Calculated properties

compound & symmetry & system & functional & result & measured \\
\hline
Sr2Pd3Au3Ga2 & #12 & - & r2SCAN & spectral reflectance at 589 nm 63.44 %; k (193 nm) 1.237 & - \\
graphite (C) & #194 & - & LDA & spectral reflectance at 589 nm 28.46 %; real part of the complex refractive index at 589 nm 2.633; k (589 nm) 1.234; real part of the complex refractive index at 193 nm 0.895 & refractive index 2.5 (graphite, at 589 nm) \\
ZnAl5 & #10 & - & r2SCAN & spectral reflectance at 589 nm 87.06 %; real part of the complex refractive index at 589 nm 1.855; k (589 nm) 7.013; real part of the complex refractive index at 193 nm 0.116; k (193 nm) 2.336 & - \\
Hf2In4Ga & #127 & - & r2SCAN-L & spectral reflectance at 589 nm 55.05 %; real part of the complex refractive index at 589 nm 3.501; k (589 nm) 3.301; real part of the complex refractive index at 193 nm 0.815; k (193 nm) 2.520 & - \\
β-MgMoO4 & #12 & point defect Ti_{Mg} (site 2 of 2), 1 in 4 & PBEsol & spectral reflectance at 589 nm 10.87 %; real part of the complex refractive index at 589 nm 1.966; k (589 nm) 0.160; real part of the complex refractive index at 193 nm 2.079; k (193 nm) 0.955 & - \\
Ta3Nb3Pt2 & R32 & - & SOGGA & spectral reflectance at 589 nm 63.35 %; real part of the complex refractive index at 589 nm 4.169; k (589 nm) 4.334; real part of the complex refractive index at 193 nm 2.067; k (193 nm) 2.680 & - \\
ZrS & #109 & - & PBEsol & spectral reflectance at 589 nm 46.08 %; real part of the complex refractive index at 589 nm 3.350; k (589 nm) 2.434; real part of the complex refractive index at 193 nm 2.574; k (193 nm) 2.009 & - \\
IrSn4 & P4/nbm & - & r2SCAN & spectral reflectance at 589 nm 61.85 %; real part of the complex refractive index at 589 nm 3.560; k (589 nm) 4.066; real part of the complex refractive index at 193 nm 0.827; k (193 nm) 2.444 & - \\
Ga5N3SeS2 & #25 & - & PBEsol & spectral reflectance at 589 nm 24.27 %; real part of the complex refractive index at 589 nm 2.923; k (589 nm) 0.218; real part of the complex refractive index at 193 nm 2.309; k (193 nm) 2.151 & - \\
La2Pd5Pt3Al6 & #6 & - & PBEsol & spectral reflectance at 589 nm 57.92 %; real part of the complex refractive index at 589 nm 1.672; k (589 nm) 2.959; k (193 nm) 1.604 & - \\
HgTe & F-43m & Sb substituting for Hg, 25% Sb & r2SCAN & spectral reflectance at 589 nm 39.63 %; k (193 nm) 1.757 & - \\
Co3NiMn4 & #229 & - & PBEsol & spectral reflectance at 589 nm 62.09 %; real part of the complex refractive index at 589 nm 4.008; k (589 nm) 4.148; real part of the complex refractive index at 193 nm 0.909; k (193 nm) 1.787 & - \\
PtAg3 & #221 & point defect Lu_{Pt}, 1 in 8 & r2SCAN & spectral reflectance at 589 nm 65.73 %; real part of the complex refractive index at 589 nm 1.789; k (589 nm) 3.620; real part of the complex refractive index at 193 nm 1.149; k (193 nm) 1.374 & - \\
WPd3Au & Cm & - & r2SCAN & spectral reflectance at 589 nm 61.65 %; real part of the complex refractive index at 589 nm 5.101; k (589 nm) 3.998; real part of the complex refractive index at 193 nm 1.128; k (193 nm) 1.821 & - \\
Zr3Ti3GaBiSb & #174 & - & PBEsol & spectral reflectance at 589 nm 44.65 %; real part of the complex refractive index at 589 nm 3.020; k (589 nm) 2.380; real part of the complex refractive index at 193 nm 1.980; k (193 nm) 2.649 & - \\
Ni4Zn3Ge & #69 & - & OFR2 & spectral reflectance at 589 nm 53.29 %; real part of the complex refractive index at 589 nm 2.002; k (589 nm) 2.852; real part of the complex refractive index at 193 nm 1.678; k (193 nm) 2.317 & - \\